Computed values

NaSr2LiCl6 (R3)
functional: vdW-DF2
average volume per atom: 28 Å³ per atom

Au4Mg2SeS7 (P1, No. 1)
functional: PBEsol0
average volume per atom: 19 Å³ per atom